[PBE] monoclinic VTiTaHfSi₈ (space group #8) (remark: doubtful: it includes the strain energy of another functional's geometry): energy of mixing from Hf2TiVSi8 and Ta2TiVSi8 in the Cm structure = 0.305 meV/atom